DFT results

Crystal & Space group & System & Functional & Average volume per atom [Å³ per atom] \\
\hline
Fe2Si3 & Pbcn, #60 & non-spin-polarized & r2SCAN & 12 \\